Calculated properties

crystal & case & method & mean W–oxo bond distance [angstrom] & ⟨r(W–O_OH)⟩ [angstrom] & average W–O_w bond distance [angstrom] & avg. no. of H-bonds donated to outer H₂O & average number of hydrogen bonds accepted from outer-sphere water molecules \\
\hline
aqueous species WO(OH)4(H2O)⁻ & geometry: octahedral, multiplicity: 2 & B3LYP-D4/C-PCM with 12 explicit outer waters & 1.747 & 2.007 & 2.532 & 6 & 8.5 \\